We ran HSE06 on the neutral zinc vacancy (V_{Zn}) (site 2 of 2) in Mg3Zn4O7 in Imm2 (28-atom simulation cell, with respect to the elemental phases) (remark: doubtful: it includes the strain energy of another functional's geometry) and found that its defect formation energy is 6.95 eV. We ran r2SCAN+SOC on the (100) facet of HfTi2C in Cmmm (9.2 Å thin film) and found that its work function is 4.06 eV. We ran r2SCAN on a (001) film of MoIr2 (about 11 Å thick ({0001} on the underlying hexagonal axes)) and found that its near-Fermi-level density of states (DOS, window half-width ≈ 0.2 eV) is 0.849 states/eV per atom. We ran PET-MAD-S 1.6 (machine-learned potential) on Sc4Sn2N in I4/mmm and found that its atomic volume is 20.4 Å^3/atom. We ran HSE06+D3 on HfSn2Se6 in R-3 and found that its atomic volume is 26.8 Å^3/atom. When the (100) facet of HfCoSi in I4/mmm (5.5 Å thin film) is calculated with r2SCAN, the work function is 4.14 eV. We ran r2SCAN on Ba6Au3AsP2 in Immm and found that its Debye temperature ΘD from the average sound velocity is 192.8 K. We ran PBEsol on a neutral As-on-P antisite in B4PAsSb2 in I-42m (40-atom cell, from the pure elements) and found that its defect formation energy is 0.64 eV.